According to HSE06 hybrid DFT, the (100) surface of Cd3Hg2S3Se2 in C2 (18.8 Å film) has a surface energy γ of 0.51 J m-2.

At the HSE06 hybrid DFT level, the (100) face of magnesium scandium selenide Mg4ScSe5 in I4/mmm, no. 139 (7.7 Å thick) (remark: doubtful: it includes the strain energy of another functional's geometry) shows a surface energy γ of 0.73 J m-2.

According to r2SCAN+SOC, the (010) surface of BaCu2P4 in Fddd (10.0 Å film) (remark: doubtful: it includes the strain energy of another functional's geometry) has a surface energy γ of 0.76 J m-2.

According to DFT-LDA, the (101) face of Ti-Co-Bi compound Ti4CoBi2 in I4/mcm, no. 140 (4.4 Å thick) (remark: doubtful: it includes the strain energy of another functional's geometry) has a surface energy γ of 1.66 J m-2.

According to PET-OMAD-S (machine-learned potential), the (11-20) face of yttrium carbide Y3C in R-3m, no. 166 (8.9 Å thick) has a surface energy γ of 1.11 J m-2.

According to HSE06 hybrid DFT, the (11-20) surface of NbCuSe2 in P63mc (8.8 Å film) (remark: doubtful: it includes the strain energy of another functional's geometry) has a surface energy γ of 1.04 J m-2.

At the r2SCAN meta-GGA level, Pd7ZnSb2As2(100) surface in I4/mmm, no. 139 (8.0 Å thick) (remark: doubtful: it includes the strain energy of another functional's geometry) shows a surface energy γ of 0.96 J m-2.

At the r2SCAN meta-GGA level, the (10-10) face of lanthanum iridium antimonide LaIrSb in P-62m, no. 189 (19.4 Å thick) shows a surface energy γ of 0.88 J m-2.

According to HSE12s, the (110) face of La-Rh-Sn compound La2RhSn4 in Amm2, no. 38 (4.8 Å thick) (remark: doubtful: it includes the strain energy of another functional's geometry) has a surface energy γ of 0.94 J m-2.

At the DFT (PBEsol) level, the (110) face of Ba-Mg-Y compound Ba4Mg5Y in P4/mmm, no. 123 (11.6 Å thick) shows a surface energy γ of 0.53 J m-2.

According to DFT (PBEsol), orthorhombic BaCu2Se2(010) surface (8.3 Å thick) has a surface energy γ of 0.59 J m-2.

At the DFT-LDA level, the (100) surface of BaRhIrSn2 in I-4m2 (6.7 Å film) (remark: doubtful: it includes the strain energy of another functional's geometry) shows a surface energy γ of 1.20 J m-2.

At the DFT (PBEsol) level, the (001) face of Fe-Co-Ga compound FeCo5Ga6 in Immm, no. 71 (6.0 Å thick) shows a surface energy γ of 1.84 J m-2.

According to r2SCAN meta-GGA, the (110) face of cesium lithium iron chloride Cs2LiFeCl6 in Fm-3m, no. 225 (14.1 Å thick) (remark: not the ground state) has a surface energy γ of 0.20 J m-2.

According to DFT (PBEsol), the (10-10) surface of Zr2TiN in P63/mmc (11.0 Å film) has a surface energy γ of 2.15 J m-2.

At the DFT-LDA level, the (001) face of neptunium sulfide NpS2 in P4/nmm, no. 129 (14.9 Å thick) (remark: doubtful: it includes the strain energy of another functional's geometry) shows a surface energy γ of 0.78 J m-2.

According to PET-OMat-S+D3(BJ) (machine-learned potential), the (110) face of Nb-Ir-Cu-Al compound NbIrCuAl in F-43m, no. 216 (4.3 Å thick) has a surface energy γ of 2.45 J m-2.

According to HSE06 hybrid DFT, Nb4SiBi2(100) surface in I4/mcm, no. 140 (10.5 Å thick) (remark: doubtful: it includes the strain energy of another functional's geometry) has a surface energy γ of 1.47 J m-2.

At the r2SCAN meta-GGA level, the (10-10) face of Zr-Ni-Zn compound ZrNi3Zn2 in P-3m1, no. 164 (3.6 Å thick) shows a surface energy γ of 1.85 J m-2.

At the PET-MAD-S 1.6+D3(BJ) (machine-learned potential) level, the (010) face of cesium silver niobium sulfide Cs2AgNbS4 in Fddd, no. 70 (10.6 Å thick) shows a surface energy γ of 0.35 J m-2.

According to r2SCAN+rVV10, the (010) face of La-Co-Au compound La5CoAu2 in Pbam, no. 55 (12.4 Å thick) has a surface energy γ of 0.99 J m-2.

At the r2SCAN meta-GGA level, the (110) face of Ag-Zn-Ga compound Ag5Zn2Ga4 in C2/m, no. 12 (9.0 Å thick) shows a surface energy γ of 0.66 J m-2.

At the DFT-LDA level, the (100) face of sodium silver fluoride NaAgF2 in C2/m, no. 12 (5.4 Å thick) (remark: doubtful: it includes the strain energy of another functional's geometry) shows a surface energy γ of 0.31 J m-2.

At the r2SCAN+D4 level, ordered ZnS0.2Se0.4Te0.4(100) surface in I-4m2, no. 119 (6.1 Å thick) shows a surface energy γ of 0.50 J m-2.

At the r2SCAN+rVV10 level, the (0001) face of nickel gold antimonide Ni3AuSb8 in R-3, no. 148 (7.3 Å thick) shows a surface energy γ of 1.30 J m-2.

According to optB88-vdW, the (100) surface of SrFeB in P4/nmm (9.2 Å film) (remark: doubtful: it includes the strain energy of another functional's geometry) has a surface energy γ of 1.51 J m-2.

According to PET-MAD-S 1.6 (machine-learned potential), the (100) face of calcium palladium platinum germanide CaPdPtGe2 in P4/nmm, no. 129 (6.5 Å thick) has a surface energy γ of 1.00 J m-2.

At the r2SCAN meta-GGA level, the (10-10) face of barium thallium antimonide BaTlSb in P63mc, no. 186 (8.4 Å thick) (remark: doubtful: it includes the strain energy of another functional's geometry) shows a surface energy γ of 0.68 J m-2.

According to WC, ordered CuIn0.5Al0.5S2(100) surface in I-42m, no. 121 (5.4 Å thick) (remark: doubtful: it includes the strain energy of another functional's geometry) has a surface energy γ of 0.85 J m-2.

At the r2SCAN meta-GGA level, the (001) face of diyttrium carbide (Y2C) in Fd-3m, no. 227 (10.2 Å thick) shows a surface energy γ of 0.92 J m-2.

According to r2SCAN meta-GGA, marcasite-type nickel diselenide(001) surface in Pnnm, no. 58 (7.3 Å thick) has a surface energy γ of 0.49 J m-2.

According to DFT (PBEsol), the (100) face of Nb-Mo-Ga compound Nb2MoGa2 in P4/mbm, no. 127 (13.5 Å thick) has a surface energy γ of 2.63 J m-2.